* BClBrI (space group P21/m): DFT (LDA) (remark: doubtful) directional harmonic mean hole mass ⟨1/mh*⟩⁻¹ 3.458 mₑ
* Mg4SiGe3P2As6 (space group P1), +1.5% uniaxial strain along [001], other dimensions held: DFT (PBEsol) directional harmonic mean hole mass ⟨1/mh*⟩⁻¹ 0.191 mₑ, E(ε) − E(0) 1.587 meV atom⁻¹, uniaxial stress (+ tensile, − compressive) 1.474 GPa
* monoclinic GeSc2S4 (space group No. 12), constrained to the GeIn2S4 lattice: DFT (r2SCAN) directional harmonic mean hole mass ⟨1/mh*⟩⁻¹ 0.627 mₑ
* K2NiF4-type strontium orthostannate (space group No. 139), pressure: 3 GPa: AM05 directional harmonic mean hole mass ⟨1/mh*⟩⁻¹ 1.330 mₑ
* C6Al2Cl10N2S4 (space group P-1), +1% uniaxial strain along [001]: r2SCAN+D4 (remark: doubtful) directional harmonic mean hole mass ⟨1/mh*⟩⁻¹ 3.192 mₑ
* monoclinic GaKGeO4 (space group No. 5): vdW-DF2 (remark: doubtful) directional harmonic mean hole mass ⟨1/mh*⟩⁻¹ 4.920 mₑ
* Na2Nb2Se3S (space group P3m1): DFT (LDA) directional harmonic mean hole mass ⟨1/mh*⟩⁻¹ 0.696 mₑ
* cubic AuIF6 (space group No. 225): DFT (r2SCAN) directional harmonic mean hole mass ⟨1/mh*⟩⁻¹ 0.496 mₑ
* triclinic C16H4Cl4N4 (space group No. 2), pressure: 2 GPa: rVV10 (remark: doubtful) directional harmonic mean hole mass ⟨1/mh*⟩⁻¹ 1.473 mₑ
* Mg2Pb2ZnSe5 (space group Imm2): DFT (PBEsol) (remark: doubtful) directional harmonic mean hole mass ⟨1/mh*⟩⁻¹ 0.532 mₑ
* tetragonal Ca2RbCsSb2 (space group No. 99): DFT (PBEsol) (remark: doubtful) directional harmonic mean hole mass ⟨1/mh*⟩⁻¹ 0.959 mₑ
* θ-aluminium oxide, +2.4% uniaxial strain parallel to [100]: DFT (r2SCAN) directional harmonic mean hole mass ⟨1/mh*⟩⁻¹ 3.970 mₑ, E(ε) − E(0) 3.449 meV atom⁻¹, uniaxial stress (+ tensile, − compressive) 5.205 GPa
* monoclinic C16F8I2 (space group No. 14), pressure: 6 GPa: PBEsol+D3 (remark: doubtful) directional harmonic mean hole mass ⟨1/mh*⟩⁻¹ 1.769 mₑ
* triclinic PdS2Br6 (space group No. 2), pressure: 4 GPa: rev-vdW-DF2 (remark: doubtful) directional harmonic mean hole mass ⟨1/mh*⟩⁻¹ 0.844 mₑ
* Ag3SO4F (space group P-43m): DFT (LDA) directional harmonic mean hole mass ⟨1/mh*⟩⁻¹ 1.259 mₑ
* triclinic C9Fe3O9Te2 (space group No. 2), pressure: 0.5 GPa: r2SCAN+rVV10 (remark: doubtful) directional harmonic mean hole mass ⟨1/mh*⟩⁻¹ 3.769 mₑ
* triclinic Ga3BPAs2Sb (space group No. 1): DFT (PBEsol) directional harmonic mean hole mass ⟨1/mh*⟩⁻¹ 0.127 mₑ
* monoclinic In2Ga3Y3N8 (space group No. 10): DFT (PBEsol) (remark: doubtful) directional harmonic mean hole mass ⟨1/mh*⟩⁻¹ 0.807 mₑ
* monoclinic TlK2CsCl4 (space group No. 10), +0.5% equibiaxial strain in (010): DFT (r2SCAN) directional harmonic mean hole mass ⟨1/mh*⟩⁻¹ 1.873 mₑ, median photon energy hν for optical transitions 9.489 eV, E(ε) − E(0) 0.073 meV atom⁻¹, average of the two in-plane principal stresses (tension taken as positive) 0.153 GPa
* zinc-blende cadmium(II) sulfide: HSE03 directional harmonic mean hole mass ⟨1/mh*⟩⁻¹ 0.361 mₑ; vs observed: CdS (P63mc): hole mass = 0.8 m_e (300 K)
* cubic aluminum nitride (AlN) (space group No. 225), +1.5% uniaxial strain parallel to [001]: TASK directional harmonic mean hole mass ⟨1/mh*⟩⁻¹ 0.602 mₑ
* tetragonal AGS, -1.6% equibiaxial strain in (110): DFT (PBEsol) directional harmonic mean hole mass ⟨1/mh*⟩⁻¹ 0.377 mₑ, average of the two in-plane principal stresses (tension taken as positive) -1.829 GPa
* tetragonal AlGa2InSb4 (space group No. 82): SCAN directional harmonic mean hole mass ⟨1/mh*⟩⁻¹ 0.060 mₑ
* monoclinic Si2H7NS (space group No. 9), +1.5% equibiaxial strain in (001): DFT (LDA) (remark: doubtful) directional harmonic mean hole mass ⟨1/mh*⟩⁻¹ 1.764 mₑ
* orthorhombic Sn3TiO8 (space group No. 71), +2% (001) biaxial strain, out-of-plane dimension fixed: DFT (PBEsol) directional harmonic mean hole mass ⟨1/mh*⟩⁻¹ 1.603 mₑ, E(ε) − E(0) 14.70 meV atom⁻¹, average of the two in-plane principal stresses (tension taken as positive) 9.973 GPa
* bromoform (CHBr3) (space group P63), at 4 GPa: r2SCAN+D3(BJ) (remark: doubtful) directional harmonic mean hole mass ⟨1/mh*⟩⁻¹ 0.924 mₑ
* rhombohedral TlAgNa2F6 (space group No. 146), -1% equibiaxial strain in (11-20): DFT (r2SCAN) (remark: doubtful) directional harmonic mean hole mass ⟨1/mh*⟩⁻¹ 8.286 mₑ
* monoclinic silyl fluoride (SiH3F) (space group No. 14): DFT (LDA) directional harmonic mean hole mass ⟨1/mh*⟩⁻¹ 2.285 mₑ
* rhombohedral Mg4STe3 (space group No. 160): rMS-RPBEl directional harmonic mean hole mass ⟨1/mh*⟩⁻¹ 0.534 mₑ
* orthorhombic SnZnAsP (space group No. 24), +3.6% uniaxial strain parallel to [100]: OFR2 directional harmonic mean hole mass ⟨1/mh*⟩⁻¹ 0.083 mₑ
* monoclinic Mo4ZrHfO16 (space group No. 5), -0.5% equibiaxial strain in (001): DFT (PBEsol) directional harmonic mean hole mass ⟨1/mh*⟩⁻¹ 2.008 mₑ, median photon energy hν for optical transitions 6.391 eV, E(ε) − E(0) 0.530 meV atom⁻¹, average of the two in-plane principal stresses (tension taken as positive) -1.030 GPa
* UCdO4 (space group R-3m), +4.5% biaxial strain in the (0001) plane: DFT (r2SCAN) directional harmonic mean hole mass ⟨1/mh*⟩⁻¹ 2.257 mₑ, E(ε) − E(0) 27.52 meV atom⁻¹, average of the two in-plane principal stresses (tension taken as positive) 7.136 GPa